- Fe13Ga3 (No. 38), (100) facet: RPBE (remark: on the first side of (100), next to Fe) barrier to splitting gaseous NH3 in RPBE 0.71 eV, barrier to splitting adsorbed NH3 in RPBE 0.96 eV, transition-state energy for splitting NH3 in RPBE 0.71 eV, energy of NH3's fragments side by side in RPBE -0.55 eV